Calculated properties

freestanding monolayer h-BN, one impact of a neutral 25 eV Cl atom, incident along the normal, on a line that passes 0.71 Å from B at the top and 0.73 Å from N at the top, slab at 0 K by r²SCAN molecular dynamics (remark: not checked against measurements; one trajectory, not a mean) -> energy along the normal that the reflected Cl lacks to escape 0.14 eV, lateral kinetic energy of the reflected Cl (as it comes clear) 0.05 eV